Computed values

compound & space group & theory & Mn orbital moment for magnetization along the b axis [μB] & orbital magnetic moment of manganese with spins along c [μB] \\
\hline
MgMnB14 & Imma & r2SCAN + SOC & 0.002 & 0.001 \\